formula	symmetry	system	method	remark	lowest optical phonon at the zone centre (negative if imaginary) [cm⁻¹]
orthorhombic Sb2RuFeO6	Pmm2	-	PET-OMat-S (machine-learned potential)	doubtful: it relaxed to a cell whose proportions differ from the given one's by over 8%	-144.3
rock-salt zirconium mononitride	-	(001) biaxial strain, ε = +1.5%	PBEsol	-	459.0
BaCaCd4Sb4	P2/m	-	PET-OMat-S (machine-learned potential)	-	40.38
tetragonal LaTeCl	P4/nmm	[110] axis strained uniaxially by -1.2%	PET-OMat-S (machine-learned potential)	-	56.86